With r²SCAN, we obtain for Hf2MnIr (Amm2) a magnetic moment per atom of 0.7 μB per atom.
With r2SCAN+rVV10, we obtain for CdIn10GeTe13Se5 (P1) an average volume per atom of 34 Å³ per atom.